{"compound": "tetragonal Ta5Nb4W", "space_group": "P4/mmm", "method": "r2SCAN", "states at the Fermi level [per eV per atom]": 1.25}
{"compound": "tetragonal Ba2MgAg4Zn3", "space_group": "P-4m2", "method": "r2SCAN", "states at the Fermi level [per eV per atom]": 0.48}
{"compound": "trigonal Sc2Pd4In3", "space_group": "P-3m1", "method": "r2SCAN", "states at the Fermi level [per eV per atom]": 0.42}
{"compound": "tetragonal ZrPd7As2", "space_group": "I4/mmm", "method": "r2SCAN", "states at the Fermi level [per eV per atom]": 0.45}
{"compound": "monoclinic Y6SbTe3S2", "space_group": "C2/m", "method": "r²SCAN+rVV10", "states at the Fermi level [per eV per atom]": 0.40}
{"compound": "rhombohedral Y8C3Se3S", "space_group": "R-3m", "method": "r2SCAN", "states at the Fermi level [per eV per atom]": 0.32}
{"compound": "tetragonal Ca2YZn3", "space_group": "P4/mmm", "method": "r2SCAN", "states at the Fermi level [per eV per atom]": 0.59}
{"compound": "orthorhombic La2Zn5Ge3", "space_group": "Ibam", "method": "r2SCAN", "states at the Fermi level [per eV per atom]": 0.24}
{"compound": "tetragonal CuAuO2", "space_group": "I4_122", "method": "r2SCAN", "states at the Fermi level [per eV per atom]": 0.36}
{"compound": "Ti5Rh6Cu", "space_group": "Immm", "method": "r2SCAN", "states at the Fermi level [per eV per atom]": 0.72}
{"compound": "Sc5Cu4Au", "space_group": "P4/mmm", "method": "r2SCAN", "states at the Fermi level [per eV per atom]": 0.62}
{"compound": "cubic ScZrPdCu", "space_group": "F-43m", "method": "r2SCAN", "states at the Fermi level [per eV per atom]": 0.82}
{"compound": "tetragonal Ti4PdSi", "space_group": "P4/mcc", "method": "r2SCAN", "states at the Fermi level [per eV per atom]": 0.63}
{"compound": "hexagonal La3CrIn3Ge2", "space_group": "P-62m", "method": "r2SCAN", "states at the Fermi level [per eV per atom]": 0.33}
{"compound": "tetragonal Rh2IrZn", "space_group": "P4/mmm", "method": "r2SCAN", "states at the Fermi level [per eV per atom]": 0.89}
{"compound": "orthorhombic Mn6NiRh5", "space_group": "Immm", "method": "r2SCAN", "states at the Fermi level [per eV per atom]": 0.60}
{"compound": "HfNbMn2", "space_group": "P4/mmm", "method": "r2SCAN", "states at the Fermi level [per eV per atom]": 0.52}
{"compound": "Ba2InSn8", "space_group": "P-1", "method": "r2SCAN", "states at the Fermi level [per eV per atom]": 0.34}
{"compound": "monoclinic LaGaSn", "space_group": "Cc", "method": "r2SCAN", "states at the Fermi level [per eV per atom]": 0.064}
{"compound": "tetragonal MgRuSi", "space_group": "P4/nmm", "method": "r2SCAN", "states at the Fermi level [per eV per atom]": 0.39}
{"compound": "tetragonal MgHf2CoIr2Al2", "space_group": "P-4m2", "method": "r2SCAN", "states at the Fermi level [per eV per atom]": 0.36}
{"compound": "hexagonal MgTiB4", "space_group": "P6/mmm", "method": "r2SCAN", "states at the Fermi level [per eV per atom]": 0.13}
{"compound": "HoNiAl2", "space_group": "Cmcm", "method": "r2SCAN", "states at the Fermi level [per eV per atom]": 0.39}
{"compound": "tetragonal Rh3GeB", "space_group": "P4/mbm", "method": "r2SCAN", "states at the Fermi level [per eV per atom]": 0.18}
{"compound": "cubic ScFe22B6", "space_group": "Fm-3m", "method": "r2SCAN", "states at the Fermi level [per eV per atom]": 0.46}
{"compound": "orthorhombic Y3Mg9Rh2", "space_group": "Immm", "method": "r2SCAN", "states at the Fermi level [per eV per atom]": 0.69}
{"compound": "tetragonal ScCo4Sb2", "space_group": "P4_2/mnm", "method": "r2SCAN", "states at the Fermi level [per eV per atom]": 0.50}
{"compound": "tetragonal Ta3Pt4", "space_group": "I4/mmm", "method": "r2SCAN", "states at the Fermi level [per eV per atom]": 0.41}
{"compound": "YMn4Ga4Al4", "space_group": "I4/mmm", "method": "r2SCAN", "states at the Fermi level [per eV per atom]": 0.46}
{"compound": "cubic TiPdCuZn", "space_group": "F-43m", "method": "r2SCAN", "states at the Fermi level [per eV per atom]": 0.78}
{"compound": "cubic TiTaFe2", "space_group": "Fm-3m", "method": "r2SCAN", "states at the Fermi level [per eV per atom]": 0.51}
{"compound": "hexagonal Ti5Sn4", "space_group": "P6_3/mcm", "method": "r2SCAN", "states at the Fermi level [per eV per atom]": 0.47}